Simulation summary

Ga3Al3Sb2PAs3 [Cm, #8], (010) facet, t_film = 6.1 Å by PBEsol+D3 (remark: doubtful: it includes the strain energy of another functional's geometry) => surface energy γ 0.9 J/m2
LaRhNiP2 [P4/nmm], (100) surface, 10.2 Å film by r²SCAN => surface energy γ 1.1 J/m2
calcium titanium tin oxide Ca2Ti2SnO8 [C2/m, #12], (110) facet, t_film = 5.3 Å by LDA+U (remark: doubtful: it includes the strain energy of another functional's geometry) => surface energy γ 1.2 J/m2
platinum tin selenide PtSnSe [Pca2_1, #29], (100) facet, t_film = 12.5 Å by HSE06 (remark: doubtful: it includes the strain energy of another functional's geometry) => surface energy γ 1.0 J/m2